RPBE gives O vacancy in the vicinity of the a-InGaZnO4/a-SiO2 interface (model no. 2) (1.2 Å into the amorphous InGaZnO4 from interface 1, total charge 0, reaction: the O vacancy + H2 → 2 H on its cations) (remark: one path at one site in one model; not checked against measurements) an energy of the initial state relative to the neutral site alone and H2 in the gas of 0.53 eV and an energy of the transition state relative to the neutral site alone and H2 in the gas of 1.55 eV.